N2H4 on Ru(0001) precovered with C(CH2)3 (trimethylenemethane) at 2.0 per nm², 1.02 nm² cell, tmm: trimethylenemethane; rev-vdW-DF2; nearest-neighbour N_ads–Ru_surf distance 2.19 Å; N–H bond distance in the adsorbate 1.03 Å; d_N–N of the adsorbed species 1.47 Å